According to r²SCAN+rVV10 shifted to the HSE06 gap, C₁₄H₁₀O₄S₂ (#15) has a refractive index in the long-wavelength limit of 1.89, a clamped-ion dielectric permittivity ε(∞) of 3.57, a real refractive index (589 nm) of 1.96, a zero-frequency electronic birefringence Δn(0) of 0.285, a birefringence at 589 nm of 0.331 and an Abbe value of 15. According to r²SCAN+rVV10 shifted to the HSE06 gap, Cs₂Zn₂S₃ (#12) has a refractive index in the long-wavelength limit of 2.12, a clamped-ion dielectric permittivity ε(∞) of 4.51, a real refractive index (589 nm) of 2.21, a zero-frequency electronic birefringence Δn(0) of 0.071, a birefringence at 589 nm of 0.090 and an Abbe value of 17.